formula, space group, functional, remark, result
Hg3BeTe4, I-42m, HSE06 + spin-orbit coupling, -, undoped Seebeck coefficient with scattering by density of states (300 K) -1003 μV/K; undoped Seebeck coefficient with scattering by density of states (600 K) -507 μV/K; undoped Seebeck coefficient with scattering by density of states (900 K) -335 μV/K
ZrCu2TeSeS, C2/m, HSE06 + spin-orbit coupling, -, undoped Seebeck coefficient with scattering by density of states (600 K) 495 μV/K; undoped Seebeck coefficient with scattering by density of states (900 K) 364 μV/K
PbCaBa, Pnma, r2SCAN + spin-orbit coupling, "The undoped crystal's own electrons and holes change the coefficient by 10 μV/K or more up to 10¹⁹ per cm³ at 600 K and up to 10²⁰ at 900 K, and the second set's often at heavier doping and lower temperature too. Those values, of which some even have their sign reversed, hang on the gap, and on giving electrons and holes the same relaxation time. r2SCAN usually makes a gap too narrow. HSE06 gives these bands a gap of 0.38 eV", undoped Seebeck coefficient with scattering by density of states (300 K) -530 μV/K; undoped Seebeck coefficient with scattering by density of states (600 K) -278 μV/K; undoped Seebeck coefficient with scattering by density of states (900 K) -190 μV/K
rock-salt PbTe, Fm-3m, HSE06 + spin-orbit coupling, -, undoped Seebeck coefficient with scattering by density of states (300 K) -133 μV/K; undoped Seebeck coefficient with scattering by density of states (600 K) -135 μV/K; undoped Seebeck coefficient with scattering by density of states (900 K) -114 μV/K
Ag2In2Se3S, C2, r2SCAN + spin-orbit coupling, "The undoped crystal's own electrons and holes change the coefficient by 10 μV/K or more up to 10¹⁸ per cm³ at 600 K and up to 10¹⁹ at 900 K, and the second set's often at heavier doping and lower temperature too. Those values, of which some even have their sign reversed, hang on the gap, and on giving electrons and holes the same relaxation time. r2SCAN usually makes a gap too narrow. HSE06 gives these bands a gap of 1.15 eV", undoped Seebeck coefficient with scattering by density of states (600 K) -514 μV/K; undoped Seebeck coefficient with scattering by density of states (900 K) -329 μV/K
Rh2CaO4, Fd-3m, r2SCAN + spin-orbit coupling, "The undoped crystal's own electrons and holes change the coefficient by 10 μV/K or more up to 10¹⁸ per cm³ at 900 K, and the second set's often at heavier doping and lower temperature too. Those values hang on the gap, and on giving electrons and holes the same relaxation time. r2SCAN usually makes a gap too narrow. HSE06 gives these bands a gap of 3.12 eV", undoped Seebeck coefficient with scattering by density of states (900 K) -836 μV/K
AuGeAs, C2, r2SCAN + spin-orbit coupling, "The undoped crystal's own electrons and holes change the coefficient by 10 μV/K or more up to 10¹⁹ per cm³ at 600 K and up to 10²⁰ at 900 K, and the second set's often at heavier doping and lower temperature too. Those values hang on the gap, and on giving electrons and holes the same relaxation time. r2SCAN usually makes a gap too narrow. HSE06 gives these bands a gap of 0.46 eV", undoped Seebeck coefficient with scattering by density of states (300 K) -278 μV/K; undoped Seebeck coefficient with scattering by density of states (600 K) -75 μV/K; undoped Seebeck coefficient with scattering by density of states (900 K) -9 μV/K
BiCa2Ba2SbS, I4mm, r2SCAN + spin-orbit coupling, "The undoped crystal's own electrons and holes change the coefficient by 10 μV/K or more up to 10¹⁸ per cm³ at 600 K and up to 10¹⁹ at 900 K, and the second set's often at heavier doping and lower temperature too. Those values hang on the gap, and on giving electrons and holes the same relaxation time. r2SCAN usually makes a gap too narrow. HSE06 gives these bands a gap of 0.56 eV", undoped Seebeck coefficient with scattering by density of states (300 K) -285 μV/K; undoped Seebeck coefficient with scattering by density of states (600 K) -191 μV/K; undoped Seebeck coefficient with scattering by density of states (900 K) -143 μV/K
RuPSe, P2_1/c, r2SCAN + spin-orbit coupling, "The undoped crystal's own electrons and holes change the coefficient by 10 μV/K or more up to 10¹⁹ per cm³ at 600 K and up to 10²⁰ at 900 K, and the second set's often at heavier doping and lower temperature too. Those values hang on the gap, and on giving electrons and holes the same relaxation time. r2SCAN usually makes a gap too narrow. HSE06 gives these bands a gap of 0.81 eV", undoped Seebeck coefficient with scattering by density of states (300 K) 447 μV/K; undoped Seebeck coefficient with scattering by density of states (600 K) 247 μV/K; undoped Seebeck coefficient with scattering by density of states (900 K) 176 μV/K
Zn2Ba2P2O, C2/m, r2SCAN + spin-orbit coupling, "The undoped crystal's own electrons and holes change the coefficient by 10 μV/K or more up to 10¹⁸ per cm³ at 900 K, and the second set's often at heavier doping and lower temperature too. Those values hang on the gap, and on giving electrons and holes the same relaxation time. r2SCAN usually makes a gap too narrow. HSE06 gives these bands a gap of 1.61 eV", undoped Seebeck coefficient with scattering by density of states (600 K) -944 μV/K; undoped Seebeck coefficient with scattering by density of states (900 K) -660 μV/K
HfP2, Pnma, HSE06 + spin-orbit coupling, -, undoped Seebeck coefficient with scattering by density of states (300 K) -7 μV/K; undoped Seebeck coefficient with scattering by density of states (600 K) -4 μV/K; undoped Seebeck coefficient with scattering by density of states (900 K) 5 μV/K
IrNdSi3, I4mm, r2SCAN + spin-orbit coupling, "The undoped crystal's own electrons and holes change the coefficient by 10 μV/K or more up to 10²¹ per cm³ at 300 K, up to 10²¹ at 600 K and up to 10²¹ at 900 K, and the second set's often at heavier doping and lower temperature too. Those values hang on the overlap, and on giving electrons and holes the same relaxation time. In the DFT code and without spin-orbit coupling, HSE06 gives these bands no gap", undoped Seebeck coefficient with scattering by density of states (300 K) 5 μV/K; undoped Seebeck coefficient with scattering by density of states (600 K) 11 μV/K; undoped Seebeck coefficient with scattering by density of states (900 K) 15 μV/K
Ag4SiO4, P42/n, r2SCAN + spin-orbit coupling, "The undoped crystal's own electrons and holes change the coefficient by 10 μV/K or more up to 10¹⁸ per cm³ at 900 K, and the second set's often at heavier doping and lower temperature too. Those values hang on the gap, and on giving electrons and holes the same relaxation time. r2SCAN usually makes a gap too narrow. HSE06 gives these bands a gap of 1.84 eV", undoped Seebeck coefficient with scattering by density of states (600 K) -683 μV/K; undoped Seebeck coefficient with scattering by density of states (900 K) -504 μV/K
BiIn, P4/nmm, r2SCAN + spin-orbit coupling, "The undoped crystal's own electrons and holes change the coefficient by 10 μV/K or more up to 10²⁰ per cm³ at 300 K, up to 10²¹ at 600 K and up to 10²¹ at 900 K, and the second set's often at heavier doping and lower temperature too. Those values hang on the overlap, and on giving electrons and holes the same relaxation time. r2SCAN can close a real gap. HSE06 gives these bands no gap", undoped Seebeck coefficient with scattering by density of states (300 K) 18 μV/K; undoped Seebeck coefficient with scattering by density of states (600 K) 19 μV/K; undoped Seebeck coefficient with scattering by density of states (900 K) 20 μV/K
tetragonal ZrOS, P4/nmm, r2SCAN + spin-orbit coupling, -, undoped Seebeck coefficient with scattering by density of states (600 K) -619 μV/K; undoped Seebeck coefficient with scattering by density of states (900 K) -491 μV/K
gamma′-GaSe, -, r2SCAN + spin-orbit coupling, -, undoped Seebeck coefficient with scattering by density of states (900 K) -465 μV/K
ordered Mg0.25Hg0.75Te, I-42m, HSE06 + spin-orbit coupling, -, undoped Seebeck coefficient with scattering by density of states (300 K) -871 μV/K; undoped Seebeck coefficient with scattering by density of states (600 K) -424 μV/K; undoped Seebeck coefficient with scattering by density of states (900 K) -277 μV/K
KP, P2_12_12_1, HSE06 + spin-orbit coupling, -, undoped Seebeck coefficient with scattering by density of states (900 K) -853 μV/K
ZnCu2GeTe4, I-4, r2SCAN + spin-orbit coupling, "The undoped crystal's own electrons and holes change the coefficient by 10 μV/K or more up to 10²⁰ per cm³ at 300 K, up to 10²⁰ at 600 K and up to 10²⁰ at 900 K, and the second set's often at heavier doping and lower temperature too. Those values, of which some even have their sign reversed, hang on the overlap, and on giving electrons and holes the same relaxation time. r2SCAN can close a real gap. HSE06 gives these bands a gap of 0.37 eV", undoped Seebeck coefficient with scattering by density of states (300 K) -40 μV/K; undoped Seebeck coefficient with scattering by density of states (600 K) -35 μV/K; undoped Seebeck coefficient with scattering by density of states (900 K) -23 μV/K
Pt3Sc2Si2, Pbam, r2SCAN + spin-orbit coupling, "The undoped crystal's own electrons and holes change the coefficient by 10 μV/K or more up to 10²¹ per cm³ at 300 K, up to 10²¹ at 600 K and up to 10²¹ at 900 K, and the second set's often at heavier doping and lower temperature too. Those values hang on the overlap, and on giving electrons and holes the same relaxation time. HSE06 gives these bands no gap", undoped Seebeck coefficient with scattering by density of states (300 K) 17 μV/K; undoped Seebeck coefficient with scattering by density of states (600 K) 21 μV/K; undoped Seebeck coefficient with scattering by density of states (900 K) 18 μV/K
TiZnBaSe4, P4/nbm, r2SCAN + spin-orbit coupling, -, undoped Seebeck coefficient with scattering by density of states (900 K) 555 μV/K
Ge4SeS3, P-1, r2SCAN + spin-orbit coupling, "The undoped crystal's own electrons and holes change the coefficient by 10 μV/K or more up to 10¹⁸ per cm³ at 900 K, and the second set's often at heavier doping and lower temperature too. Those values hang on the gap, and on giving electrons and holes the same relaxation time. r2SCAN usually makes a gap too narrow. HSE06 gives these bands a gap of 1.60 eV", undoped Seebeck coefficient with scattering by density of states (600 K) -469 μV/K; undoped Seebeck coefficient with scattering by density of states (900 K) -311 μV/K
Ag2SrGeSe4, I222, HSE06 + spin-orbit coupling, -, undoped Seebeck coefficient with scattering by density of states (600 K) 51 μV/K; undoped Seebeck coefficient with scattering by density of states (900 K) 96 μV/K
ordered PtCd0.5Zn0.5, P4/mmm, r2SCAN + spin-orbit coupling, "The undoped crystal's own electrons and holes change the coefficient by 10 μV/K or more up to 10²¹ per cm³ at 300 K, up to 10²¹ at 600 K and up to 10²¹ at 900 K, and the second set's often at heavier doping and lower temperature too. Those values hang on the overlap, and on giving electrons and holes the same relaxation time", undoped Seebeck coefficient with scattering by density of states (300 K) -6 μV/K; undoped Seebeck coefficient with scattering by density of states (600 K) -12 μV/K; undoped Seebeck coefficient with scattering by density of states (900 K) -15 μV/K